r2SCAN predicts that TiV2NbO8 in P2/m, No. 10 (under an applied pressure of 5 GPa) has a density of states within about 0.4 eV of the Fermi level of 0.410 states/eV per atom, a spin polarisation near the Fermi level of 95.04 % and a largest spin moment on one atom of 1.428 μB.

PBEsol predicts that MgIn7La4Pt2Li2 in P1 (-0.5% biaxial strain in the (001) plane) has a density of states within about 0.4 eV of the Fermi level of 0.624 states/eV per atom, an energy relative to the unstrained cell of 0.371 meV/atom and a mean in-plane stress, positive in tension of -0.541 GPa.

r2SCAN gives Ru2Ni6Si3Ge in Pm, No. 6 (under biaxial strain of -0.5% in the (100) plane) a density of states within about 0.4 eV of the Fermi level of 0.571 states/eV per atom, an energy relative to the unstrained cell of 0.564 meV/atom and a mean in-plane stress, positive in tension of -1.508 GPa.

LDA predicts that Ti5Co6Ni in Immm has a density of states within about 0.4 eV of the Fermi level of 0.823 states/eV per atom.

r2SCAN gives VFeAs2 in Pmc2_1, No. 26 (all spins aligned parallel) a density of states within about 0.4 eV of the Fermi level of 0.522 states/eV per atom, a spin polarisation near the Fermi level of 18.43 % and a largest spin moment on one atom of 1.901 μB.

r2SCAN gives mu-Ta7Co6 (under biaxial strain of +1% in the (0001) plane) a density of states within about 0.4 eV of the Fermi level of 0.967 states/eV per atom, an energy relative to the unstrained cell of 3.695 meV/atom and a mean in-plane stress, positive in tension of 4.280 GPa.

PBEsol gives CrRhNi2 in F222, No. 22 (remark: doubtful: it relaxed to a cell whose proportions differ from the given one's by over 8%) a density of states within about 0.4 eV of the Fermi level of 1.233 states/eV per atom and a largest spin moment on one atom of 1.385 μB.

LDA gives CaPd4O8 in R-3m, No. 166 (biaxially strained by +3% in the (0001) plane, cell otherwise fixed) (remark: doubtful: the average over energy may be far from the value at the Fermi level itself, and can even change the other way) a density of states within about 0.4 eV of the Fermi level of 0.712 states/eV per atom.

HSE06 gives W4ReMo3Sn4 in Amm2, No. 38 a density of states within about 0.4 eV of the Fermi level of 0.312 states/eV per atom.

r2SCAN predicts that TiCr2Ag9 in P4/mmm, No. 123 has a density of states within about 0.4 eV of the Fermi level of 0.476 states/eV per atom, a spin polarisation near the Fermi level of 18.02 %, a shear modulus (Hill average) of 24.04 GPa, a Young's modulus (Hill average) of 66.73 GPa, an elastic constant C11 of 112.8 GPa and an elastic constant C12 of 93.08 GPa.

LDA gives Nb4SO7 in R3, No. 146 a density of states within about 0.4 eV of the Fermi level of 0.616 states/eV per atom.

r2SCAN predicts that Y6As2SbBi3 in C2/m (-1.5% uniaxial strain along [100]) has a density of states within about 0.4 eV of the Fermi level of 0.126 states/eV per atom, an energy relative to the unstrained cell of 2.778 meV/atom and a uniaxial stress, positive in tension of -2.088 GPa.

PBEsol predicts that Ba7Sb3N2 in I4/mmm, No. 139 (under an applied pressure of 3 GPa) has a density of states within about 0.4 eV of the Fermi level of 0.469 states/eV per atom.

PBEsol predicts that FeIr2Zn in P4/mmm, No. 123 (under biaxial strain of +2% in the (001) plane) has a density of states within about 0.4 eV of the Fermi level of 0.888 states/eV per atom, a largest spin moment on one atom of 2.406 μB, an orbital moment of the most magnetic element of 0.089 μB, an energy relative to the unstrained cell of 6.874 meV/atom and a mean in-plane stress, positive in tension of 4.016 GPa.

MS-PBEl gives Y5S6 in C2/m, No. 12 a density of states within about 0.4 eV of the Fermi level of 0.350 states/eV per atom.

LDA gives MgAu2SiS2TeSe in Cc a density of states within about 0.4 eV of the Fermi level of 0.289 states/eV per atom.

PBEsol predicts that Ag2NiSnS4 in I-4, No. 82 has a density of states within about 0.4 eV of the Fermi level of 0.586 states/eV per atom, a shear modulus (Hill average) of 11.57 GPa, a Young's modulus (Hill average) of 32.89 GPa, a highest zone-centre vibration of the computed cell of 323.5 cm⁻¹, a largest spin moment on one atom of 0.670 μB and a Poisson's ratio (Hill average) of 0.422.

r2SCAN predicts that TiCo6Ge6 in P6/mmm, No. 191 (uniaxially strained by -3% along [11-20]) has a density of states within about 0.4 eV of the Fermi level of 0.665 states/eV per atom, an energy relative to the unstrained cell of 10.78 meV/atom and a uniaxial stress, positive in tension of -9.033 GPa.

M11-L gives IrWO4 in I41md (+1.6% uniaxial strain along [100]) a density of states within about 0.4 eV of the Fermi level of 0.564 states/eV per atom.

HSE06 predicts that MoAu5 in P2/m (+0.8% biaxial strain in the (001) plane) has a density of states within about 0.4 eV of the Fermi level of 0.321 states/eV per atom and a largest spin moment on one atom of 2.723 μB.

r2SCAN predicts that Hf8NiGe3 in P422 (+1.5% shear strain between [100] and [001]) has a density of states within about 0.4 eV of the Fermi level of 0.744 states/eV per atom, an energy relative to the unstrained cell of 1.046 meV/atom and a shear stress of 1.220 GPa.

HSE06 gives ScNi3Ga2 in P6_3/mmc, No. 194 a density of states within about 0.4 eV of the Fermi level of 0.341 states/eV per atom, a shear modulus (Hill average) of 73.10 GPa, a Young's modulus (Hill average) of 187.4 GPa, an elastic constant C11 of 262.0 GPa, an elastic constant C12 of 110.8 GPa and an elastic constant C13 of 87.23 GPa.

HSE06 predicts that Ta8BP3 in P422, No. 89 has a density of states within about 0.4 eV of the Fermi level of 0.397 states/eV per atom.

r2SCAN predicts that CaCu4SbAs in Cmmm, No. 65 (under an applied pressure of 12 GPa) has a density of states within about 0.4 eV of the Fermi level of 0.202 states/eV per atom.